We ran DFT-PBEsol on F at the Σ5 (310)[001] symmetric tilt grain boundary in bcc W (one solute atom per 0.79 nm²) (remark: the same calculation in r2SCAN missed its lab check) and found that its segregation energy from a substitutional site in bulk W (negative if bound) (most stable site) is -2.78 eV.